r²SCAN+rVV10 run on O vacancy near the interface of amorphous HfO2 on monolayer MoS2, 6.1 Å into the amorphous HfO2 from interface 1, total charge +1, reaction: H in the O vacancy → the vacancy + H on a nearby anion (remark: one path at one site in one model; not checked against measurements) finished: forward barrier = 2.76 eV
r2SCAN run on model 2 of the a-SiO2/a-InGaZnO4 interface with a nearby oxygen vacancy, 5.4 Å into the amorphous SiO2 from interface 1, total charge +1, reaction: Si-H-Si → Si-Si + H on a nearby anion (remark: one path at one site in one model; not checked against measurements) finished: forward barrier = 2.18 eV